Calculated properties

SrMgAsH (P4/nmm); r²SCAN; conduction-band effective mass: 0.39 m_0